{"formula": "Sr2LaRh", "sg": "Cm", "case": "neutral Rh vacancy, 36-atom cell", "xc": "r2SCAN", "mean outward displacement of first-shell atoms from the defect site [Å]": 0.092, "maximum atomic displacement in the host lattice [Å]": 0.146}
{"formula": "NbV4In", "sg": "F-43m", "case": "neutral In vacancy, 24-atom host supercell", "xc": "r2SCAN", "mean outward displacement of first-shell atoms from the defect site [Å]": -0.009, "maximum atomic displacement in the host lattice [Å]": 0.022}
{"formula": "Ti2Pt2Pd", "sg": "P4/mbm", "case": "neutral Ti vacancy, 30-atom host supercell", "xc": "r2SCAN", "mean outward displacement of first-shell atoms from the defect site [Å]": -0.041, "maximum atomic displacement in the host lattice [Å]": 0.245}
{"formula": "HfTiMnRh", "sg": "P4mm", "case": "neutral Hf on the Ti site, 32-atom host supercell", "xc": "r2SCAN", "mean outward displacement of first-shell atoms from the defect site [Å]": 0.035, "maximum atomic displacement in the host lattice [Å]": 0.042}
{"formula": "Sc2PtSn", "sg": "P21/m", "case": "neutral Pt vacancy, 32-atom host supercell", "xc": "r2SCAN", "mean outward displacement of first-shell atoms from the defect site [Å]": 0.067, "maximum atomic displacement in the host lattice [Å]": 0.481}
{"formula": "RuIrO4", "sg": "Cmmm", "case": "neutral Ir vacancy, 24-atom host supercell", "xc": "r2SCAN", "mean outward displacement of first-shell atoms from the defect site [Å]": 0.173, "maximum atomic displacement in the host lattice [Å]": 0.217}
{"formula": "PbCd5S2Se4", "sg": "Cm", "case": "neutral Cd vacancy (site 5 of 5), 36-atom host supercell", "xc": "r2SCAN", "mean outward displacement of first-shell atoms from the defect site [Å]": 0.021, "maximum atomic displacement in the host lattice [Å]": 0.666}
{"formula": "In4Ga2P5As", "sg": "Pm", "case": "neutral Ga vacancy (next to 4 P), 24-atom host supercell", "xc": "r2SCAN", "mean outward displacement of first-shell atoms from the defect site [Å]": -0.042, "maximum atomic displacement in the host lattice [Å]": 0.300}